Computed values

## ZrMoWN3 (Cmc21)
GGA-PBEsol results
density of states within about 0.4 eV of the Fermi level: 0.298 states/eV per atom
energy of mixing from ZrMo2N3 and ZrW2N3 in the Cmc21 structure: -1.951 meV/atom

## δ-WN (P-6m2), neutral W vacancy, 36-atom cell
r²SCAN results
mean outward shift of the defect site's first shell of neighbours: 0.051 Å
largest shift of a host atom: 0.157 Å

## CaMgC4 (Cm)
GGA-PBE results
lattice constant a: 6.978 Å
lattice constant b: 3.676 Å
lattice constant c: 6.961 Å
density: 2.173 g/cm³
mean distance to the nearest neighbour: 1.631 Å
β of the conventional cell: 105.8 °

## InGaPSb (P2221), neutral H interstitial, 32-atom cell, from the pure elements
r²SCAN results
remark: doubtful
formation energy: 1.00 eV